First-principles data

Compound  Space group  System  Functional  Remark  Result
PtPdCu2  -  (110) film, about 8 Å thick, with Au for the outermost Cu  DFT-HSE06  doubtful  density of states within about 0.2 eV of the Fermi level 0.450 states/eV per atom
Nb5C2 (110) surface  C2/c  10.0 Å slab  TASK  -  work function 3.3 eV
Ca3PdCu  P2_1/m  -  optB88-vdW  -  formation energy -0.5 eV per atom
powellite (calcium molybdate)  -  (001)-oriented surface, 5.7 Å slab  DFT-PBEsol  -  electron affinity 3.7 eV
Ba3MnSb2O6 (10-10) surface  P-3m1  10.0 Å slab  DFT-HSE06  -  largest spin moment on one atom 4.090 μB
Sc2Pt2Ga  Immm  -  DFT-PBEsol  without LO-TO splitting  highest zone-center phonon 251 cm⁻¹
Sc8Sn2SeS5  Immm  -  DFT-PBEsol  -  density of states within about 0.4 eV of the Fermi level 0.457 states/eV per atom; shear modulus (Hill average) 49.31 GPa; Young's modulus (Hill average) 125.3 GPa; energy of mixing from Sc4SnSe3 and Sc4SnS3 in the Cmmm structure 21.14 meV/atom; Poisson's ratio (Hill average) 0.270; longitudinal speed of sound in a polycrystal 5.892 km/s
CoCu2Al8 (001) surface  C2/m  5.0 Å slab  DFT-r2SCAN  -  mean distance to the nearest neighbour 2.412 Å; distance between the film's outermost nuclei 3.534 Å; shortest distance between two atoms 2.332 Å
V4N3  Fmmm  -  BEEF-vdW  -  density of states within about 0.4 eV of the Fermi level 0.666 states/eV per atom
Ti4AuZnC2 (11-20) surface  P-6m2  4.5 Å slab  PET-OMAD-S (machine-learned potential)  -  surface energy 2.3 J/m²
YScN2  Pmm2  Sb incorporated on the N sublattice (Sb_N) (site 6 of 8), site fraction 1/16  SOGGA  -  calculated gap between filled and empty levels 0.000 eV
TaTi2Sn2Se10  C2/m  sheet, layer number N = 1  rVV10  -  formation energy -0.6 eV per atom
Sc2PdCu2  -  (110) film, ≈12-Å-thick layer with the outermost Cu substituted by Au, indices in the ordered crystal's lattice basis  DFT-PBEsol  -  work function 4.0 eV
PdAgF4  P2_1/c  -  r²SCAN+SOC  doubtful: it includes the strain energy of another functional's geometry  formation energy -1.4 eV per atom
CaZr5N6 (010) surface  C2/m  14.6 Å slab  DFT-r2SCAN  -  density of states within about 0.2 eV of the Fermi level 0.314 states/eV per atom
Sr2LaInTe4  P2/m  neutral La antisite on the Sr site (La_Sr) (site 1 of 2), calculated in a cell of 32 atoms  DFT-r2SCAN  -  mean outward shift of the defect site's first shell of neighbours -0.070 Å; largest shift of a host atom 0.086 Å